DFT results

SbAtBr2 (C2/m)
functional: r2SCAN+rVV10
enthalpy of formation: -0.5 eV atom⁻¹